First-principles data

Crystal; Case; Functional; Remark; Result
phosphosilicate glass (PSG) with P:Si = 1:8 (Si32P4O74 model); reaction Si-O + H2S → Si-SH + H-O of one molecule with one Si-O bond, one bond selected for low ETS, r = 1.62 Å, CN(attacked Si) = 4 O, CN(leaving O) = 2 Si, θ(Si–O–Si) = 132°; transition-state theory on r²SCAN+rVV10; "not checked against measurements; the glass is a bond-switching model; no tunnelling or back reaction"; "lg A at 25 °C (prefactor A in s⁻¹, incl. ZPVE contribution) 13.7; log10(k/s⁻¹) at 400 °C, with the molecule already next to the bond 2.7; lg r at 400 °C (reaction frequency r per bond in s⁻¹, gas uptake equilibrated at 1 bar) -4.0; lg A at 400 °C (prefactor A in s⁻¹, incl. ZPVE contribution) 13.0; log10(k/s⁻¹) at 900 °C, with the molecule already next to the bond 6.9; lg r at 900 °C (reaction frequency r per bond in s⁻¹, gas uptake equilibrated at 1 bar) 0.0"
non-crystalline TiSi2O6; reaction Si-O + H2O → Si-OH + H-O of one molecule with one Si-O bond, at a single typical bond 1.61 Å long, where the attacked silicon has 4 Si–O bonds and the leaving oxygen has 1 O–Si and 1 O–Ti bonds 139° apart; transition-state theory on r²SCAN+rVV10; "not checked against measurements; a learned potential made the glass; other bonds change too; the attacked bond doesn't fully break; a higher saddle may lie on the way; no tunnelling or back reaction"; "lg A at 25 °C (prefactor A in s⁻¹, incl. ZPVE contribution) 10.4; lg A at 400 °C (prefactor A in s⁻¹, incl. ZPVE contribution) 10.4; lg A at 900 °C (prefactor A in s⁻¹, incl. ZPVE contribution) 10.4"
FSG (SiOF) with 7 at.% F (modeled as Si36F8O68); reaction Si-O + HBr → Si-Br + H-O of one molecule with one Si-O bond, one bond selected for low E_product, r = 1.63 Å, θ(Si–O–Si) = 128°, nearest neighbors of attacked Si: 4 O, of leaving O: 2 Si; transition-state theory on r²SCAN+rVV10; "not checked against measurements; the glass is a bond-switching model; the highest of 2 saddles; no tunnelling or back reaction"; lg A at 900 °C (prefactor A in s⁻¹, incl. ZPVE contribution) 11.8
amorphous Ta3N5; reaction Ta-N + CH3OH → Ta-OCH3 + H-N of one molecule with one Ta-N bond, at one 2.11 Å bond picked for a low transition state, with the attacked Ta bonded to 6 N, and the leaving N to 4 Ta at angles of 95°, 119° and 148° to the bond; transition-state theory on r²SCAN+rVV10; "not checked against measurements; a learned potential made the glass; other bonds change too; the attacked bond doesn't fully break; no tunnelling or back reaction"; "lg A at 25 °C (prefactor A in s⁻¹, incl. ZPVE contribution) 14.4; lg A at 400 °C (prefactor A in s⁻¹, incl. ZPVE contribution) 13.8; lg A at 900 °C (prefactor A in s⁻¹, incl. ZPVE contribution) 13.6"